polar o-phase (Pca21) HfO2 (010) film with 6 layers of metal ions and vacuum on both sides, c as the polar axis, uptake of 1 HCl per surface in a 26 Å² cell by LDA on r²SCAN+rVV10 geometries (remark: not checked against measurements) → surface energy (mean of both faces, relative to the crystal and free HCl at 0 K) 0.7 J/m², energy relative to the bulk monoclinic (P21/c) phase and free HCl at 0 K 249.1 meV per cation, energy of the crystal that it was cut from relative to the bulk monoclinic (P21/c) phase 48.6 meV per cation, energy change from the bare film (per HCl taken up, negative if favorable) -2.298 eV
a free-standing (111) film of 5 cation layers cut from cubic P-43m ZrO2, bare, held to its symmetry by LDA on r²SCAN+rVV10 geometries (remark: not checked against measurements; keeps its phase only while its symmetry is held) → surface energy (mean of both faces) 1.4 J/m², energy relative to the bulk monoclinic (P21/c) phase 449.9 meV per cation, magnitude of the difference between its faces' vacuum levels 0.07 eV
slab model of the tetragonal Hf0.5Zr0.5O2 (110) surface (P42/nmc, free-standing, 6 cation layers), orientation given in the axes of a 3.6 × 3.6 × 5.2 Å cell, Hf planes alternating with Zr planes, 1 H2O per surface, in-plane cell area 26 Å² by r²SCAN+rVV10 (remark: this method missed its lab check; it may have no barrier to the lower form; only metastable) → surface energy (mean of both faces, relative to the crystal and free H2O at 0 K) 0.9 J/m², energy change from the bare film (per H2O taken up, negative if favorable) -2.095 eV